Calculated properties

r2SCAN run on LaAg2O4 (I41/a), neutral O interstitial, 28-atom cell finished: DOS within ~0.4 eV of EF = 0.388 states/eV per atom
r2SCAN run on Ni6Zn2C (P4/mmm) finished: DOS within ~0.4 eV of EF = 0.565 states/eV per atom
PBEsol run on V₃B₂ (P4/mbm), nickel at the vanadium position (12-fold site), 8.33% Ni finished: DOS within ~0.4 eV of EF = 0.505 states/eV per atom
r2SCAN run on Sn₃C₅ (P4̄3m) finished: DOS within ~0.4 eV of EF = 0.202 states/eV per atom
OFR2 run on Y₂Ir₃Ga (P6₃/mmc), zinc at the gallium position, 1 in 6 finished: DOS within ~0.4 eV of EF = 0.666 states/eV per atom
HSE06 run on Ti₉VSi₆ (P312), neutral titanium self-interstitial, 32-atom cell finished: DOS within ~0.4 eV of EF = 0.432 states/eV per atom
HISS run on Ti2C (I41/amd), Cu substituting for Ti, 1 in 16 finished: DOS within ~0.4 eV of EF = 0.423 states/eV per atom
HSE06 run on Zr₆AlC₄ (P2₁/m), cadmium at the aluminum position, 1 in 4 finished: DOS within ~0.4 eV of EF = 0.289 states/eV per atom
BEEF-vdW run on Fe2PtPdSi2 (P4mm), Ru substituting for Fe, 1 in 8 finished: DOS within ~0.4 eV of EF = 0.609 states/eV per atom, degree of spin polarisation around EF = -62.05 %, total magnetization of the cell = 14.54 μ_B, maximum local spin moment = 2.133 μ_B
PBEsol+SOC run on alpha-tantalum hemicarbide finished: DOS within ~0.4 eV of EF = 0.270 states/eV per atom
r2SCAN+D3(BJ)-ATM run on CaNb₃O₆ (Immm), vanadium at the niobium position (6-fold site), 1 in 12 (remark: doubtful: the cells may be in different spin or electronic states, so their differences needn't come from the stated change) finished: DOS within ~0.4 eV of EF = 0.200 states/eV per atom
rev-vdW-DF2 run on Hf3Si (Pm-3n), Zr substituting for Hf, 1 in 24 finished: DOS within ~0.4 eV of EF = 1.085 states/eV per atom
PBEsol run on Ga₃N₂P (P3m1), neutral gallium vacancy defect (next to 1 N), 24-atom cell finished: DOS within ~0.4 eV of EF = 0.172 states/eV per atom
HSE12s run on Ca4AuAg2 (R-3m), Pt substituting for Ag, 1 in 8 finished: DOS within ~0.4 eV of EF = 0.569 states/eV per atom
PBEsol run on Ti₆IrNi (Pm3̄) finished: DOS within ~0.4 eV of EF = 1.288 states/eV per atom
r2SCAN run on Y₂AuZn₃Ga₄ (C222) finished: DOS within ~0.4 eV of EF = 0.297 states/eV per atom
HISS run on ordered Mg₀.₆₂₅Zn₀.₃₇₅ (P6₃/mcm), tin at the magnesium position (8-fold site), 1 in 20 finished: DOS within ~0.4 eV of EF = 0.298 states/eV per atom
HSE06 run on LaNi₂Al₃ (P6/mmm), neutral lanthanum vacancy defect, 36-atom cell finished: DOS within ~0.4 eV of EF = 0.483 states/eV per atom
optB88-vdW run on BaRh2SnAs (I4mm), Sb substituting for As, 1 in 5 finished: DOS within ~0.4 eV of EF = 0.515 states/eV per atom
PBEsol run on FePd2Ni5 (Pbam) finished: DOS within ~0.4 eV of EF = 1.175 states/eV per atom, degree of spin polarisation around EF = -54.78 %, maximum local spin moment = 2.960 μ_B
r2SCAN+SOC run on La2Pd3TiGe4 (C222) finished: DOS within ~0.4 eV of EF = 0.456 states/eV per atom
PBEsol run on SrPdAg4 (F-43m), Y substituting for Sr, 1 in 4 (remark: doubtful: the average over energy may be far from the value at the Fermi level itself, and can even change the other way) finished: DOS within ~0.4 eV of EF = 0.337 states/eV per atom
r2SCAN run on TiIrCo4 (F-43m) (remark: doubtful) finished: DOS within ~0.4 eV of EF = 0.960 states/eV per atom, degree of spin polarisation around EF = -48.10 %, maximum local spin moment = 1.891 μ_B
r2SCAN+D3(BJ) run on Sc5Ir3 (P63/mcm), neutral O interstitial, 32-atom cell finished: DOS within ~0.4 eV of EF = 0.698 states/eV per atom
optB88-vdW run on W2B (I4/mcm), neutral W vacancy, 24-atom cell finished: DOS within ~0.4 eV of EF = 0.503 states/eV per atom
PBEsol run on TiRuAl₅ (P4/mmm), cobalt at the ruthenium position, 1 in 4 finished: DOS within ~0.4 eV of EF = 0.431 states/eV per atom
PBEsol run on fct iron platinum, indium at the platinum position, 1 in 16 finished: DOS within ~0.4 eV of EF = 0.768 states/eV per atom, degree of spin polarisation around EF = -36.17 %, maximum local spin moment = 2.882 μ_B
HSE06 run on Pd₃AuBi₂Sb₆ (R3̄), neutral bismuth vacancy defect, 48-atom cell finished: DOS within ~0.4 eV of EF = 0.357 states/eV per atom
TM run on Y8ZnTe4Se3 (R-3m) finished: DOS within ~0.4 eV of EF = 0.454 states/eV per atom
PBEsol+D3 run on Sr₃AlO (Pm3̄m) finished: DOS within ~0.4 eV of EF = 0.708 states/eV per atom
LDA run on Pd₂CuIn₄ (R3̄m), neutral indium vacancy defect (6-fold site), 28-atom cell finished: DOS within ~0.4 eV of EF = 0.445 states/eV per atom
vdW-DF-cx run on FeZrAs2 (P4/nmm), neutral Zr-on-Fe antisite, 32-atom cell finished: DOS within ~0.4 eV of EF = 0.660 states/eV per atom